monoclinic BiSbIn2S6 (Pm) by PBEsol → ΔHf -0.5 eV per atom
rhombohedral AlLuLa2O6 (R-3) by PBEsol → ΔHf -3.4 eV per atom
tetragonal Hg3ZnSe4 (I-42m) by PET-MAD-S 1.6+D3(BJ) (machine-learned potential) → mean atomic volume 27 Å^3/atom
Mg2Pd3Sn2 (R3m) by r2SCAN+D3(BJ) → D(E) averaged from about 0.2 eV below to about 0.2 eV above EF 0.363 states/eV per atom